Simulation summary

CoRh2Se4 in C2/m was studied in r2SCAN+rVV10, where its density equals 7.54 g/cm³, its decomposition energy ΔEd (compound minus competing phases) equals 17 meV per atom, its atomisation energy per atom equals 4.36 eV per atom and its DOS at the Fermi level equals 0.04 per eV per atom.
Within r2SCAN+U, AgNiF3 in Cmmm is found to have a density of 6.13 g/cm³ and a decomposition energy ΔEd (compound minus competing phases) of 8 meV per atom.